Computed values

crystal	symmetry	functional	calculated band gap [eV]
K4Ta2Se9	P-1	G0W0 with spin-orbit coupling	2.9
MgCdSn2P4	I-4	HSEsol	1.7
Zn8In3Ga5O20	No. 160	DD-RSH-CAM with spin-orbit coupling	4.0
Ca3Gd9Al13Si7O44N4	No. 5	hybrid DFT (HSE06)	4.5